{"compound": "BaLa₅ intermetallic", "space_group": "P4/mmm", "method": "r²SCAN", "colour parameter L*": 85, "a*": 1, "b* value": -1, "C* (CIELAB color)": 2}
{"compound": "Sc₂Cu₂Sn intermetallic", "space_group": "Cmmm", "method": "r²SCAN", "colour parameter L*": 76, "a*": 0.00, "b* value": 5, "C* (CIELAB color)": 5}